Computed values

Within DFT (r2SCAN), an isolated sheet of MgSiS3 (180°-twisted bilayer, S-on-S stacking) is found to have a DOS within ~0.2 eV of E_F of 0.312 states/eV per atom.
Sn2Pb2S2TeSe in Pm, #6 (m/n superlattice, m = 1, n = 1) was studied in DFT-PBE, where its D_calc equals 6.575 g/cc, its average nearest-neighbor distance ⟨d_NN⟩ equals 2.921 Å, its lattice parameter a equals 7.514 Å, its cell parameter along the b axis equals 4.327 Å, its unit-cell parameter c equals 7.585 Å and its lattice parameter β (conventional cell) equals 109.1 °.
In2GaAs3 in I-4m2 was studied in DFT (LDA), where its ΔE_f equals -0.2 eV per atom.
Within DFT-PBEsol, Al2GaInAsP2Sb in Pm, #6 (m/n superlattice, m = 1, n = 1) is found to have a D_calc of 4.258 g/cc, an average nearest-neighbor distance ⟨d_NN⟩ of 2.450 Å, a lattice parameter a of 7.063 Å, a cell parameter along the b axis of 4.090 Å, a unit-cell parameter c of 7.109 Å and a lattice parameter β (conventional cell) of 109.2 °.
Within PBE+D3(BJ), a sheet of YCl (two layers, parallel, Cl over Cl) is found to have a WF of 4.8 eV.
Ta2SnSiC4 in P3m1 (1 + 1 superlattice) was studied in DFT-PBEsol, where its DOS within ~0.4 eV of E_F equals 0.328 states/eV per atom.
CdHgZn2S2Se2 in P3m1 (2 + 2 superlattice) was studied in SCAN (remark: doubtful: it includes the strain energy of another functional's geometry), where its ΔE_f equals -0.6 eV per atom.
Within r²SCAN+rVV10, Ge4SSeTe2 in Pm, #6 is found to have a harmonic average of the effective mass of holes over crystal directions of 0.212 mₑ.
Within DFT-PBE, SnZrSe4 in Cmmm, #65 (remark: doubtful: it includes the strain energy of another functional's geometry) is found to have a ΔE_f of -0.7 eV per atom.
Within DFT-PBE, TaCuO3 in R-3c, #167 is found to have a conduction-band effective mass of 0.59 mₑ.
Within DFT-PBEsol, ordered Ta0.5Nb0.5Re in C2/m, #12 is found to have a V/N of 16 Å3/atom.
Within DFT (r2SCAN), PtKCsC2 in P2/m, #10 (m/n superlattice, m = 1, n = 1) is found to have a ΔE_f of -0.2 eV per atom.
Within DFT (LDA), an isolated sheet of CoO2 is found to have a net magnetization of 0.3 μB per atom.
AuPt in Cmmm, #65 (m/n superlattice, m = 3, n = 3) was studied in MACE-MPA-0 (machine-learned potential), where its V/N equals 17 Å3/atom.
AuTi in P-6m2, #187 (m/n superlattice, m = 3, n = 3) was studied in DFT-PBE, where its calculated VBM–CBM gap equals 0.0 eV.
Al2B2N2AsP in P-6m2, #187 (m/n superlattice, m = 3, n = 3) was studied in PBE+D3(BJ), where its V/N equals 14 Å3/atom.